Calculated properties

We ran PET-OMAD-S (machine-learned potential) on antiperovskite Sc3BIn (space group Pm-3m, No. 221) and found that its G_H is 47.11 GPa, its VRH-averaged elastic modulus E is 116.9 GPa, its stiffness matrix element C11 is 156.9 GPa, its stiffness matrix element C12 is 34.23 GPa, its stiffness matrix element C44 is 39.45 GPa and its polycrystalline Poisson's ratio ν (Hill average) is 0.241.

We ran DFT-r2SCAN on RhCo6Ni5 (space group P3m1) and found that its average DOS within approximately ±0.4 eV of the Fermi level is 0.915 states/eV per atom, its spin polarization near E_F is -66.06 % and its largest single-site spin moment (m_max) is 1.976 μB.